First-principles data

| Compound | Space group | System | experiment | Theory | Remark | Result |
|---|---|---|---|---|---|---|
| AgCd2CCl | #25 | P4mm order | - | DFT (r2SCAN) | - | lattice parameter a 4.574 Å; unit-cell edge length b 4.574 Å; c 4.428 Å; density ρ 6.814 g/cm³; avg. NN distance r_NN 2.394 Å |
| 4H-Ge | #194 | +3% biaxial strain in the (10-10) plane | - | DFT (LDA) | - | strain energy per atom 19.20 meV/atom; mean biaxial stress (tension positive) 4.465 GPa |
| InCu3O2 | Pmma | - | - | DFT (PBE) | without LO-TO splitting | ω_max(Γ) 582 cm^-1 |
| ordered W0.5Mo0.5Se3 | #99 | - | - | DFT (PBEsol) | doubtful | mean density of states in a window of roughly ±0.2 eV centred on E_F 0.333 states/eV per atom |
| ordered Ga0.375Al0.625N | #6 | - | - | hybrid DFT (HSE06) | - | calculated bandgap 4.56 eV |
| Na2TaO3 | C2/m | - | - | DFT (PBEsol) | - | formation enthalpy -2.21 eV/atom |
| CdS | P63mc | - | CdS (phase not stated): electron mass 0.2 m_e (isotropic) | DFT (PBE) | - | electron effective mass m* 0.13 m0 |
| AlBN2 | #156 | - | - | hybrid DFT (HSE06) | - | calculated bandgap 5.51 eV |